Ti substituting for one Si atom at a depth of 5.6 Å in Si-terminated ZrSi2(021) (lattice constants c < a < b, Ti shifts off the site in the relaxed structure) was studied in rev-vdW-DF2, where its height of Ti above the clean surface's top atoms equals -5.95 Å, its displacement of Ti from the lattice site equals 0.91 Å, its distance from Ti to the nearest Si equals 2.73 Å, its distance from Ti to the nearest Zr equals 2.75 Å, its Bader charge of Ti equals 0.80 e and its largest displacement of a host atom equals 0.43 Å.